Calculated properties

When Fe3C2 (I4/mmm) (+1% biaxial strain in the (001) plane) is calculated with DFT (PBE) (remark: doubtful), the ΔE vs. the undeformed cell is 2.644 meV/atom.

We ran PET-MAD-S 1.6 (machine-learned potential) on monoclinic zirconium dioxide (P2$_1$/c) (-1.5% biaxial strain in the (001) plane) and found that its ΔE vs. the undeformed cell is 6.353 meV/atom and its avg. in-plane stress (+ = tension) is -5.751 GPa.

When HfZrGe2O8 (I-4) (-1% biaxial strain in the (001) plane) is calculated with DFT (PBE), the ΔE vs. the undeformed cell is 3.405 meV/atom and the avg. in-plane stress (+ = tension) is -4.735 GPa.

We ran DFT (PBE) on CsRbCd$_2$F$_6$ (Fm$\bar{3}$m) (+1% uniaxial strain along [111]) and found that its ΔE vs. the undeformed cell is 0.222 meV/atom and its uniaxial tensile stress (negative in compression) is 0.503 GPa.

When MgCd$_2$PAs (P3m1) (+3.6% uniaxial strain along [11-20], other dimensions held) is calculated with DFT (PBE), the ΔE vs. the undeformed cell is 7.217 meV/atom and the uniaxial tensile stress (negative in compression) is 2.803 GPa.

When In$_2$GeSiO$_7$ (Cm) (+1.5% biaxial strain in the (001) plane) is calculated with DFT (r2SCAN), the ΔE vs. the undeformed cell is 2.875 meV/atom and the avg. in-plane stress (+ = tension) is 2.661 GPa.

We ran MEAM (force field) on titanium nitride (+1.5% uniaxial strain along [111], other dimensions held) and found that its ΔE vs. the undeformed cell is 3.672 meV/atom and its uniaxial tensile stress (negative in compression) is 8.100 GPa.

When BaCuB$_2$O$_5$ (C2) (+1.5% biaxial strain in the (001) plane) is calculated with PET-OMat-S (machine-learned potential), the ΔE vs. the undeformed cell is 2.132 meV/atom and the avg. in-plane stress (+ = tension) is 1.678 GPa.

When W$_2$MoO$_9$ (Cmmm) (+2.25% shear strain between [100] and [010]) is calculated with PW91, the ΔE vs. the undeformed cell is 6.097 meV/atom and the τ is 6.157 GPa.

When Au$_5$Pd$_3$Sn$_8$ (P$\bar{3}$m1) (-1.5% biaxial strain in the (0001) plane) is calculated with PET-MAD-S 1.6 (machine-learned potential), the ΔE vs. the undeformed cell is 4.223 meV/atom and the avg. in-plane stress (+ = tension) is -1.940 GPa.

When PbSiGe$_2$ (Pmm2) (-0.8% uniaxial strain along [100]) is calculated with PET-MAD-S 1.6 (machine-learned potential), the ΔE vs. the undeformed cell is 0.407 meV/atom and the uniaxial tensile stress (negative in compression) is -0.615 GPa.

We ran PBE+D3(BJ) on tungsten triselenide (P$\bar{4}$2$_1$m) (+1.6% biaxial strain in the (001) plane, other dimensions held) and found that its ΔE vs. the undeformed cell is 0.870 meV/atom and its avg. in-plane stress (+ = tension) is 0.297 GPa.

When a sheet of Sb2S3 (+1.6% biaxial strain in its plane) is calculated with DFT (PBE), the ΔE vs. the undeformed cell is 2.281 meV/atom and the mean normal membrane stress (tension positive) is 0.634 N/m.

When Pt$_3$Ni$_5$Si$_4$ (P3m1) (+1.5% biaxial strain in the (10-10) plane) is calculated with PET-OMat-S (machine-learned potential), the ΔE vs. the undeformed cell is 3.462 meV/atom and the avg. in-plane stress (+ = tension) is 2.827 GPa.

We ran SevenNet-l3i5 (machine-learned potential) on Ti3NbC4 (P-43m) (+2% uniaxial strain along [110]) and found that its ΔE vs. the undeformed cell is 2.148 meV/atom and its uniaxial tensile stress (negative in compression) is 2.523 GPa.

We ran PET-OMat-S (machine-learned potential) on ZnSiN2 (P3m1) (+1.2% biaxial strain in the (0001) plane) and found that its ΔE vs. the undeformed cell is 3.469 meV/atom and its avg. in-plane stress (+ = tension) is 4.235 GPa.

We ran SCAN on SnCSi$_2$O$_8$ (C2) (-2.25% biaxial strain in the (001) plane, other dimensions held) (remark: doubtful: it includes the strain energy of another functional's geometry) and found that its ΔE vs. the undeformed cell is -4.575 meV/atom.

We ran PET-MAD-S 1.6 (machine-learned potential) on orthorhombic RuPtCu2Al8 (No. 21) ((001) plane strained biaxially by -2.25%) and found that its ΔE vs. the undeformed cell is 9.221 meV/atom and its avg. in-plane stress (+ = tension) is -4.516 GPa.

We ran GFN1-xTB (tight binding) on In4GaAlN6 (Cm) (-1% uniaxial strain along [001]) and found that its ΔE vs. the undeformed cell is 0.348 meV/atom and its uniaxial tensile stress (negative in compression) is -0.724 GPa.

We ran MACE-MPA-0 (machine-learned potential) on EuAu2Sn (Fm-3m) (-1.2% biaxial strain in the (110) plane) and found that its ΔE vs. the undeformed cell is 1.616 meV/atom and its avg. in-plane stress (+ = tension) is -0.979 GPa.

When Cu$_4$In$_3$GaO$_8$ (P$\bar{3}$m1) (-0.75% biaxial strain in the (0001) plane) is calculated with MACE-MPA-0 (machine-learned potential), the ΔE vs. the undeformed cell is 0.929 meV/atom and the avg. in-plane stress (+ = tension) is -1.484 GPa.

When GeSc$_2$Se$_2$Te$_2$ (I$\bar{4}$m2) (+1% uniaxial strain along [100]) is calculated with DFT (PBEsol), the ΔE vs. the undeformed cell is 1.029 meV/atom and the uniaxial tensile stress (negative in compression) is 1.320 GPa.

When SnF$_2$Br$_2$ (Cmmm) (+2.4% biaxial strain in the (010) plane) is calculated with rVV10, the ΔE vs. the undeformed cell is 10.32 meV/atom and the avg. in-plane stress (+ = tension) is 2.309 GPa.

When GeSi$_5$ (Cm) (+2.4% biaxial strain in the (001) plane) is calculated with PET-OMAD-S (machine-learned potential), the ΔE vs. the undeformed cell is 13.35 meV/atom and the avg. in-plane stress (+ = tension) is 3.897 GPa.